The initial uptake of MoO2Cl2 after the inhibitor 3-hexyne (100 Pa; a full layer wherever it stays) on clean Mo(110) surface versus an a-TiO$_{2}$ surface with 4.1 OH groups per nm² (precursor gas at 10 Pa) was studied in transition-state theory on optB88-vdW//r2SCAN+rVV10 (no better than guessing on published processes) (remark: r2SCAN+rVV10 missed its lab check on sticking probabilities; first steps on ideal surfaces, not a film's selectivity; one patch of a glass that a learned potential made; this approach missed its lab check on selectivity; uptake on Mo(110) is rough; uptake on TiO2 is rough), where its log10 of the uptake rate on Mo(110) over that on TiO2 (250 °C) equals -5.3, its log10 of the uptake rate on Mo(110) over that on TiO2 (400 °C) equals -5.1 and its log10 of the uptake rate on Mo(110) over that on TiO2 (550 °C) equals -4.9.